Simulation summary

## BiIn2Se4 (space group I4/m)
r²SCAN+rVV10 results
mean Bader basin volume (Bi): 34.4 Å³
mean Bader basin volume (In): 19.2 Å³
mean Bader basin volume (Se): 33.7 Å³

## Cl$_{8}$Cs$_{3}$U (space group No. 186)
r²SCAN+U results
mean Bader basin volume (Cs): 39.4 Å³
mean Bader basin volume (U): 17.4 Å³
mean Bader basin volume (Cl): 33.6 Å³

## NbPd12Ga3 (space group P4/mmm)
r2SCAN results
mean Bader basin volume (Nb): 12.4 Å³
mean Bader basin volume (Pd): 15.7 Å³
mean Bader basin volume (Ga): 12.2 Å³

## AgPF$_6$ (space group R$\bar{3}$)
r2SCAN results
mean Bader basin volume (Ag): 20.1 Å³
mean Bader basin volume (P): 2.1 Å³
mean Bader basin volume (F): 13.4 Å³

## SrYMnSe4 (space group P21/m)
r²SCAN+rVV10 results
mean Bader basin volume (Sr): 19.3 Å³
mean Bader basin volume (Y): 15.6 Å³
mean Bader basin volume (Mn): 12.8 Å³
mean Bader basin volume (Se): 32.0 Å³

## Cu14AuAl (space group Amm2)
r2SCAN results
mean Bader basin volume (Cu): 11.9 Å³
mean Bader basin volume (Au): 19.2 Å³
mean Bader basin volume (Al): 6.9 Å³

## P$_2$Se (space group C2/m)
r²SCAN+rVV10 results
mean Bader basin volume (P): 21.8 Å³
mean Bader basin volume (Se): 32.7 Å³

## AgRhF$_4$ (space group C2/c)
r2SCAN results
mean Bader basin volume (Ag): 20.1 Å³
mean Bader basin volume (Rh): 12.2 Å³
mean Bader basin volume (F): 13.0 Å³

## TlCeIn$_2$Cl$_6$ (space group R3)
r²SCAN+U results
mean Bader basin volume (Tl): 33.5 Å³
mean Bader basin volume (Ce): 20.7 Å³
mean Bader basin volume (In): 34.9 Å³
mean Bader basin volume (Cl): 35.3 Å³

## (SCl$_3$)(AsF$_6$) (space group P2$_1$2$_1$2$_1$)
r²SCAN+rVV10 results
mean Bader basin volume (As): 5.0 Å³
mean Bader basin volume (S): 14.0 Å³
mean Bader basin volume (Cl): 27.2 Å³
mean Bader basin volume (F): 15.2 Å³

## Sc$_{12}$Ni$_6$Pd (space group Im$\bar{3}$)
r2SCAN results
mean Bader basin volume (Sc): 13.9 Å³
mean Bader basin volume (Ni): 23.8 Å³
mean Bader basin volume (Pd): 38.1 Å³

## ZnIn$_2$ (space group I4/mcm)
r2SCAN results
mean Bader basin volume (Zn): 17.3 Å³
mean Bader basin volume (In): 24.5 Å³

## AgBiS$_2$ (space group I4$_1$/amd)
r2SCAN results
mean Bader basin volume (Ag): 19.6 Å³
mean Bader basin volume (Bi): 21.2 Å³
mean Bader basin volume (S): 24.5 Å³

## Sc$_4$Ga$_3$ (space group R$\bar{3}$)
r2SCAN results
mean Bader basin volume (Sc): 12.8 Å³
mean Bader basin volume (Ga): 28.3 Å³

## Zn$_2$SnSb$_2$ (space group I4cm)
r²SCAN+rVV10 results
mean Bader basin volume (Zn): 16.6 Å³
mean Bader basin volume (Sn): 28.4 Å³
mean Bader basin volume (Sb): 31.8 Å³

## C$_{14}$H$_{15}$IO$_4$S (space group P$\bar{1}$)
r²SCAN+rVV10 results
mean Bader basin volume (C): 9.3 Å³
mean Bader basin volume (H): 6.4 Å³
mean Bader basin volume (O): 16.2 Å³
mean Bader basin volume (S): 17.0 Å³
mean Bader basin volume (I): 43.2 Å³

## Mg$_{30}$CdZnO$_{32}$ (space group P4/mmm)
r2SCAN results
mean Bader basin volume (Mg): 4.5 Å³
mean Bader basin volume (Cd): 12.3 Å³
mean Bader basin volume (Zn): 8.5 Å³
mean Bader basin volume (O): 14.0 Å³

## C$_{14}$H$_{12}$BrClN$_2$O$_4$ (space group P2$_1$)
r²SCAN+rVV10 results
mean Bader basin volume (C): 9.0 Å³
mean Bader basin volume (H): 6.2 Å³
mean Bader basin volume (O): 15.1 Å³
mean Bader basin volume (N): 14.0 Å³
mean Bader basin volume (Br): 36.3 Å³
mean Bader basin volume (Cl): 32.0 Å³

## Sc$_2$CoInC (space group P4/mmm)
r2SCAN results
mean Bader basin volume (Sc): 11.0 Å³
mean Bader basin volume (Co): 15.6 Å³
mean Bader basin volume (In): 29.4 Å³
mean Bader basin volume (C): 13.8 Å³

## HgSe$_2$·2NH$_3$ (space group P$\bar{1}$)
r²SCAN+rVV10 results
mean Bader basin volume (Hg): 25.1 Å³
mean Bader basin volume (N): 17.1 Å³
mean Bader basin volume (H): 4.1 Å³
mean Bader basin volume (Se): 30.5 Å³

## C$_{19}$H$_{12}$F$_4$I$_2$O$_2$S (space group P$\bar{1}$)
r²SCAN+rVV10 results
mean Bader basin volume (C): 10.3 Å³
mean Bader basin volume (H): 6.6 Å³
mean Bader basin volume (O): 15.5 Å³
mean Bader basin volume (S): 16.8 Å³
mean Bader basin volume (I): 44.8 Å³
mean Bader basin volume (F): 15.9 Å³

## SnBr$_2$ (space group Pnma)
r²SCAN+rVV10 results
mean Bader basin volume (Sn): 24.1 Å³
mean Bader basin volume (Br): 34.7 Å³

## Tm2In (space group P63/mmc)
r2SCAN results
mean Bader basin volume (Tm): 20.5 Å³
mean Bader basin volume (In): 38.9 Å³

## NaLi$_2$PS$_4$ (space group I$\bar{4}$2m)
r2SCAN results
mean Bader basin volume (Na): 10.3 Å³
mean Bader basin volume (Li): 3.7 Å³
mean Bader basin volume (P): 10.1 Å³
mean Bader basin volume (S): 33.0 Å³

## KGe$_2$V$_3$O$_9$ (space group P6$_3$/mmc)
r²SCAN+U results
mean Bader basin volume (K): 20.3 Å³
mean Bader basin volume (Ge): 7.9 Å³
mean Bader basin volume (V): 7.8 Å³
mean Bader basin volume (O): 14.7 Å³

## NaLiPaI6 (space group P-31c)
r²SCAN+rVV10 results
mean Bader basin volume (Na): 10.3 Å³
mean Bader basin volume (Li): 4.2 Å³
mean Bader basin volume (Pa): 22.4 Å³
mean Bader basin volume (I): 51.4 Å³

## CsTl$_2$RhF$_6$ (space group P2$_1$/c)
r2SCAN results
mean Bader basin volume (Cs): 35.0 Å³
mean Bader basin volume (Tl): 30.9 Å³
mean Bader basin volume (Rh): 12.0 Å³
mean Bader basin volume (F): 15.1 Å³

## Y3CuSe2 (space group C2/m)
r2SCAN results
mean Bader basin volume (Y): 16.5 Å³
mean Bader basin volume (Cu): 30.6 Å³
mean Bader basin volume (Se): 31.6 Å³

## LaF$_3$ (space group P$\bar{3}$c1)
r2SCAN results
mean Bader basin volume (La): 16.9 Å³
mean Bader basin volume (F): 12.6 Å³

## MgNiIn (space group Pnma)
r2SCAN results
mean Bader basin volume (Mg): 7.2 Å³
mean Bader basin volume (Ni): 20.4 Å³
mean Bader basin volume (In): 28.7 Å³

## Rb$_4$U$_5$O$_{16}$Cl$_2$ (space group P2$_1$/c)
r2SCAN results
mean Bader basin volume (Rb): 26.2 Å³
mean Bader basin volume (U): 14.8 Å³
mean Bader basin volume (O): 16.1 Å³
mean Bader basin volume (Cl): 33.9 Å³

## dimorphite (As$_4$S$_3$) (space group Pnma)
r²SCAN+rVV10 results
mean Bader basin volume (As): 24.8 Å³
mean Bader basin volume (S): 28.7 Å³